1. Cu2InGaO4 in P-3m1, at 9 GPa: PBEsol mean atomic volume 11.6 Å3/atom
2. Al4Se3S in P3m1, uniaxial strain ∥ [11-20]: +1%: PBE+D3 calculated Eg (direct) 2.031 eV
3. antimony triselenide in Pnma, +3% [010] uniaxial strain, lateral dimensions fixed: PBE+D3(BJ) hole effective mass mh* harmonically averaged over directions 0.412 m_0, energy relative to the unstrained structure 5.514 meV atom⁻¹, σ_uniaxial (tensile > 0) 2.221 GPa
4. GaInSb2 in P3m1: PBE mean atomic volume 33.6 Å3/atom